Computed values

- Ba2Mn3CoAs4 (No. 12): r2SCAN largest local moment 3.85 μ_B, magnetic polarization J 0.00 T, absolute spin polarisation at the Fermi level 0.0 %
- RbCu4Br5 (No. 216): HSEsol average volume per atom 26.7 Å³ per atom
- La2Cu2I (No. 187): PBE average volume per atom 27.9 Å³ per atom
- La10Co2Si5 (No. 97): r2SCAN largest local moment 0.15 μ_B, magnetic polarization J 0.03 T, absolute spin polarisation at the Fermi level 16 %, ferromagnetic stabilization energy relative to the lowest competing magnetic order 64 meV per magnetic atom
- RbPdCN (No. 99): r2SCAN+rVV10 theoretical density 3.79 g/cm^3, signed distance to the hull of all other phases (positive above) 160 meV/atom, cohesive energy of the solid 4.66 eV/atom
- MgAl2SiAs4 (No. 82): HSE06 theoretical E_g^dir 1.86 eV
- K2AlF5 (P4/mmm): r2SCAN theoretical E_g^dir 7.48 eV
- MgP2H4 (No. 115): r2SCAN net magnetic moment μ 0.00 μB per atom
- Cs3NiGeO5 (No. 9): r2SCAN+U largest local moment 0.78 μ_B, magnetic polarization J 0.00 T, ferromagnetic stabilization energy relative to the lowest competing magnetic order -3 meV per magnetic atom
- Na2Ni3O6 (Cm): r2SCAN+U formation energy -1.22 eV/atom
- copper germanium telluride (No. 44): r2SCAN theoretical density 6.01 g/cm^3, signed distance to the hull of all other phases (positive above) 10 meV/atom, cohesive energy of the solid 3.20 eV/atom, D(E_F) 0.16 per eV per atom [experimental value: Cu2GeTe3 (phase not stated): density = 5.92 g/cm³]
- merenskyite (palladium ditelluride): r2SCAN net magnetic moment μ 0.00 μB per atom